First-principles data

Formula & Space group & System & Functional & Remark & Formation energy [eV] \\
\hline
rhombohedral C3HfNb2Ta & R3m & V_C⁰ (next to 3 Hf and 3 Ta), 28-atom supercell, elemental reference states & DFT (PBE) & - & 1.78 \\
orthorhombic Ir7Pt & Cmmm & V_Ir⁰ (site 3 of 4), 32-atom cell, Ir-rich growth conditions & DFT (PBEsol) & - & 1.79 \\
orthorhombic Mo2Ta3W & Amm2 & W_Ta⁰ (next to 4 Mo, 6 Ta and 4 W), 24-atom supercell, elemental reference states & DFT (PBEsol) & - & 0.00 \\
CuPt-ordered In0.5Ga0.5As & - & Ga_In⁰, 28-atom supercell, elemental reference states & DFT (PBE) & doubtful: it includes the strain energy of another functional's geometry & -0.48 \\